formula, space group, functional, Voigt–Reuss–Hill shear modulus [GPa], Hill Young's modulus EH [GPa], elastic modulus C11 [GPa], elastic modulus C12 [GPa], elastic modulus C13 [GPa], elastic modulus C33 [GPa]
In4PSb3, P-4m2, PET-MAD-S 1.6 (machine-learned potential), 22.75, 58.87, 83.19, 21.69, 37.84, 66.82